DFT results

Fm-3m Co2FeGa(110) on Fm-3m NiSi2(110); r²SCAN+rVV10; ideal work of separation 4.14 J m-2; smallest cross-interface atomic separation 2.26 angstrom; contact potential 0.0711 eV
YPtSb(110)/trigonal SiO$_{2}$(01-11); r²SCAN+rVV10; ideal work of separation 1.48 J m-2; smallest cross-interface atomic separation 2.15 angstrom; interface dipole potential -0.476 eV
Fm-3m HoN(100) on P42/mnm SnO2(100); r²SCAN+rVV10; ideal work of separation 0.971 J m-2; smallest cross-interface atomic separation 2.41 angstrom; interface dipole potential -2.21 eV
SrPd$_{5}$(10-10)/KNdS$_{2}$(0001), coincidence cell 3; r²SCAN+rVV10 (remark: this method failed a lab check: work of separation); ideal work of separation 0.412 J m-2